Calculated properties

- La₂AtBr₅ (Pm, no. 6): r2SCAN shifted to the HSE06 gap + SOC refractive index along the a axis at 589 nm 2.15, RI (λ = 589 nm, ⊥ ab plane) 2.22, refractive index along the b axis at 589 nm 2.24
- lanthanum iron aluminum sulfide (La₃FeAlS₇) (P6₃, no. 173): r2SCAN shifted to the HSE06 gap no(589 nm) 2.43, refractive index n in the crystallographic c direction at λ = 589 nm 2.44